First-principles data

## the gas-phase reaction Ge(dmamp)2 + H2O → Ge(OH)(dmamp) + Hdmamp, dmamp: 1-dimethylamino-2-methyl-2-propoxo
r2SCAN-D4//PBE0-D3(BJ) results
remark: not checked against measurements; the barrier from the reactants' complex may be much higher
ΔH‡ (298 K), one step, relative to separated reactants: 49.2 kJ mol⁻¹

## amorphous WO3 with 4.1 OH per nm² (a model of tungsten's native oxide), reaction Ru(cymene)(chd) → C16H21Ru* + H* (by C-H scission; Ru(cymene)(chd) = (1,3-cyclohexadiene)(p-cymene)ruthenium), 1.46 nm² cell
optB88-vdW//r2SCAN+rVV10 results
remark: r2SCAN+rVV10 missed its lab check on barriers; a lower path may exist; an electron probably moves on adsorption; one patch of a glass that a learned potential made; the adsorbed molecule is an ion
activation energy from the adsorbed state: 1.63 eV

## polar orthorhombic Pca2₁ HfO₂ with an O vacancy at the 180° domain wall on (100), tetragonal order retained and polar layers in registry across the DW, defect charge +2, site (0.25, 0.25, 0.25) of the nonpolar reference cell, O site coordination 4, 1 defect/51 Å² of DW
PBEsol on r2SCAN+rVV10 geometries results
remark: not checked against measurements; the fixed cell favours places midway through a step; uncorrected for its images' field, which can attract the wall
domain-wall binding energy of the defect (positive = bound): 0.274 eV

## insertion GeCl₄(g) + SiH₂(g) → GeCl₃SiH₂Cl(g)
collision theory for hard spheres 5 Å across results
remark: not checked against measurements; no saddle was found, and the real rate may be far lower; may be far slower at low pressure
log10 k∞ at 100 °C (upper limit, k∞ in cm³ molecule⁻¹ s⁻¹): -9.4
log10 k∞ at 200 °C (upper limit, k∞ in cm³ molecule⁻¹ s⁻¹): -9.3
log10 k∞ at 300 °C (upper limit, k∞ in cm³ molecule⁻¹ s⁻¹): -9.3
log10 k∞ at 400 °C (upper limit, k∞ in cm³ molecule⁻¹ s⁻¹): -9.2

## amorphous Si₃N₄, surface groups: 4.3 NH₂/nm² + 4.3 NH/nm², reaction N-H* + TaCl5 → N-TaCl4* + HCl, 1.16 nm² of surface per supercell
r2SCAN+rVV10 results
remark: not checked against measurements; its edge-sharing tetrahedra may be unusually reactive; one patch of a glass that a learned potential made; the slab has a lower form
reaction energy from the separated reactants to the separated products: -0.70 eV

## Si(100)-(2×1), with one F on each dimer atom, etch step (*Ge)(*Si)(*SiF)SiF + F2(g) → (*Ge)(*SiF)SiF2 + *SiF (F2 breaking the Si-Si back bond; Ge in place of one of the site's Si neighbours), 1.18 nm² cell
r2SCAN+rVV10 results
ΔE_ZPE for forming the product from the separated reactants: 0.08 eV

## amorphous InGaZnO4 of low density (5.53 g/cm³), In atom (with a share of the trapped electrons; neighbours O at 2.15, 2.15, 2.15 and 2.47 Å; nearest metal In at 2.75 Å; 2.03 Å from the defect) at an O vacancy (charge 0; the missing O was bonded to 2 In and 1 Ga; nearest metals In at 1.5 Å, In at 2.0 Å, Ga at 2.9 Å, Ga at 3.2 Å and In at 3.2 Å)
HSE06 on r2SCAN geometries results
remark: such values missed their lab check, which had only other elements; a learned potential made the glass
indium-115 quadrupolar coupling C_Q: -298 MHz
quadrupolar asymmetry parameter ηQ: 0.65

## isolated neutral Ar–Co atom pair, lowest state found, V(r)/(Z_1Z_2e²/4πε_0r)
scalar-relativistic r2SCAN results
remark: not checked against measurements; r2SCAN's free Co atom has a configuration that isn't the lowest in CCSD(T)
screening function χ at an internuclear separation of 1.4 Å: 0.00230
screening function χ at an internuclear separation of 1.5 Å: 0.00157
screening function χ at an internuclear separation of 1.6 Å: 0.00108
screening function χ at an internuclear separation of 1.8 Å: 0.000526
screening function χ at an internuclear separation of 2 Å: 0.000237
screening function χ at an internuclear separation of 2.2 Å: 0.000102

## gas-phase reaction Si(vinyl)Cl3 → SiCl3 + vinyl
CCSD(T)//PBE0-D3(BJ) results
remark: not checked against measurements
BDE_298: 420.8 kJ mol⁻¹

## zinc-blende SiGe (space group F4̄3m), P_Ge, an ordered alloy, charge +1, atom: Si with 1 P at 2.36 Å and 3 Ge at 2.42 Å, 2.4 Å from the defect
r2SCAN ΔSCF results
remark: such values missed their lab check; one k-point can split like atoms by about 0.3 eV; the frozen core may make Si's shifts 10 to 20% too large
Si 2p binding energy shift with respect to the pristine bulk: 0.79 eV
initial-state contribution to the Si 2p core-level shift relative to the perfect crystal: 0.77 eV
screening contribution to the Si 2p binding-energy shift with respect to the pristine crystal: 0.02 eV

## bare TiN(100) slab, reaction WF6 → WF5* + F* at a full inhibitor layer of acetic acid (bound by AcOH → C2H3O2* + ½ H2; 5.6 per nm²), in-plane cell area 1.78 nm², pressure of the gas 10 Pa
transition-state theory on optB88-vdW//r2SCAN+rVV10 results
remark: not checked against measurements; from a constrained structure, not a true saddle; other bonds change too; the inhibitors move aside, over an unknown barrier; with estimated vibrations
log10 of the back-reaction rate constant in s⁻¹ at 400 °C: 7.5

## polar orthorhombic (Pca21) Hf0.5Zr0.5O2 with Lu on 18.8% of the cation sites and compensating vacancies on 4.69% of the O sites, stress-free, one quasi-random Hf13Zr13Lu6O61 cell
HSE06 on r2SCAN+rVV10 geometries results
remark: not checked against measurements; the polar phase is strongly distorted
computed Eg (counting any defect levels): 4.86 eV

## BH₃ adsorbate on the clean (110) surface of tungsten, molecular adsorption, coverage 0.88 nm⁻²
rev-vdW-DF2 results
shortest B_ads–W_surf bond distance: 2.28 Å

## homogeneous gas-phase protolytic reaction between IrF₆ and HI producing IrF₅I and HF
PBE0-D3(BJ)//ωB97X-D3(BJ) results
remark: the same calculation in ωB97M-V missed its lab check on activation energies; strong spin-orbit coupling is left out
transition-state enthalpy at 298 K (relative to the separated reactants, quartet path, step 2 of 2): 15.5 kJ/mol

## gas-phase DEA channel Pd(CO)₃ + e⁻ → Pd(CO)₂⁻ + CO
B2GP-PLYP-D3(BJ)//ωB97X-D3(BJ) results
remark: not checked against measurements
Eth (thermochemical, 0 K): 0.31 eV

## amorphous Al₂O₃ with 7.2 OH per 100 Å² of surface, reaction C10H23OSi* + H* → C10H24OSi at a full inhibitor layer of (dimethylamino)dimethyl(octyl)silane (bound by SiMe2(nOct)(NMe2) + H* → SiC10H23* + C2H7N; 2.7 per nm²), 1.11 nm² of surface per supercell
r2SCAN+rVV10 results
remark: crowded by its periodic images; one patch of a glass that a learned potential made; the slab has a lower form
H–O separation at the saddle point for the bond that forms: 1.19 Å
O–H separation at the saddle point for the bond that breaks: 1.24 Å
O–Al separation at the saddle point for the bond that breaks: 1.95 Å
lower bound on ν_imag of the transition state: 829 cm-1
zero-point correction to the energy barrier (ΔZPE‡): -0.12 eV